r2SCAN+rVV10 run on NbRuP (space group No. 62) finished: elongation of the Wulff polyhedron = 1.01, equilibrium morphology flatness = 1.02, percentage area of the main crystallographic form in the equilibrium habit = 36 %, mean surface energy of the equilibrium morphology = 2.592 J/m^2, energy of formation for a particle 5 nanometres in size = -0.656 eV/atom, sphericity of the equilibrium crystal shape = 0.94
r2SCAN+U run on LiBa2ScO4 (space group No. 123) finished: formation energy = -3.00 eV/atom
DFT (PBEsol) run on La6WO12 (space group No. 148) finished: calculated band-gap energy = 3.17 eV
DFT (r2SCAN) run on Sc2In (space group No. 194), elements: metals finished: E_form of the lowest-energy stoichiometric antisite pair = 1.96 eV
r2SCAN+rVV10 run on InSiSe3 (space group No. 162), V(In)⁰ defect finished: vacancy-induced change in total magnetic moment = 0.42 μ_B
DFT (r2SCAN) run on TbMg4O(BO3)3 (space group No. 8) finished: mean atomic volume = 10.1 Å³ per atom
r2SCAN+rVV10 run on LiBS2 (space group No. 122) finished: calculated E_g^dir = 2.72 eV
DFT (PBEsol) run on Sc5N4 (space group C2/m) finished: incompressibility = 170 GPa
r2SCAN0 run on Ga7Rh8RuF48 (space group R-3) finished: density ρ = 5.22 g/cm³, formation energy with respect to competing phases = 11 meV per atom
r2SCAN+U run on Mg30CoVO32 (space group P4/mmm) finished: O vacancy formation energy E_vac at the surface = 6.31 eV
DFT (r2SCAN) run on OsSn (space group No. 198) finished: net spin moment = 0.00 μ_B/atom
DFT (r2SCAN) run on La7Cu16ZnO32 (space group No. 1), (100) slab finished: surface energy σ = 1.07 J/m^2
the study of adsorption in HSE06+D4 (starting from r2SCAN+rVV10's structures) run on Bi2Se3 (space group No. 12), (001) slab finished: E_ads of CO (HSE06+D4) = -0.14 eV
DFT (r2SCAN) run on Ca2Zr3O8 (space group No. 12), F(i) defect finished: binding energy of a single interstitial F atom = 0.87 eV, volume change on inserting one F atom = 5.7 Å³, change in total magnetization of the cell upon insertion of one F atom = 1 μ_B
DFT (r2SCAN) run on ReCu3Si8P12 (space group No. 1) finished: density ρ = 3.74 g/cm³, formation energy with respect to competing phases = 107 meV per atom, cohesion energy = 4.23 eV/atom
DFT (r2SCAN) run on NbCoB2 (space group No. 62), (001) slab finished: workfunction = 4.60 eV
the study of adsorption in HSE06 (starting from r2SCAN+rVV10's structures) run on TiSnO4 (space group No. 65), (100) slab, slab: large finished: adsorption energy E_ads of H at the HSE06 level = -1.23 eV
DFT (r2SCAN) run on TaNbV2Ni2 (space group Amm2) finished: density ρ = 9.90 g/cm³, formation energy with respect to competing phases = 16 meV per atom, cohesion energy = 5.70 eV/atom, total density of states (TDOS) at E_F = 0.85 per eV per atom
DFT (r2SCAN) run on NbGe38Sb7I8 (space group No. 146) finished: hole effective mass in the heaviest direction = 2.16 m₀, VB1–VB2 splitting at the VBM = 0.15 eV, closest approach in energy of the top valence band to the next lower band around the VBM = 0.04 eV, splitting between the spin-up and spin-down valence band maxima = 0.00 eV
the study of a defect (r2SCAN, against HSE06's band edges) run on Sc4Hf3O12 (space group No. 2), Pt(Sc) defect finished: mid-gap defect formation energy in the most favourable chemical-potential limit = 1.80 eV
a hydrogen-like model (on r2SCAN+rVV10's band mass) run on InP, Be(In) defect (remark: a hydrogen-like estimate) finished: acceptor level position above E_v = 0.05 eV, deepest defect transition level, from the nearer of the VBM and CBM = 0.05 eV
DFT (r2SCAN) run on Zr2Co2In (space group No. 127), (201) slab finished: H adsorption energy (r2SCAN) = -0.96 eV, N adsorption energy (r2SCAN) = -1.69 eV, E_ads(H) − E_ads(N) (r2SCAN) = 0.735 eV
DFT (r2SCAN) run on BaCu2Ga2 (space group No. 139) finished: density ρ = 6.21 g/cm³, formation energy with respect to competing phases = 76 meV per atom, cohesion energy = 3.37 eV/atom, total density of states (TDOS) at E_F = 0.41 per eV per atom
DFT (r2SCAN) run on Sc6Ni2Ge (space group Immm), (100) surface, no spin finished: workfunction = 2.89 eV